A neutral Si vacancy (site 5 of 5) in ordered Si2.5Ge0.5N4 in Pm, #6 (periodic cell with 28 atoms) was studied in DFT-PBE (remark: doubtful), where its largest spin moment on one atom equals 0.644 μB.
Within DFT-PBE, AsFeO3 in R3m, #160 is found to have a largest spin moment on one atom of 3.765 μB.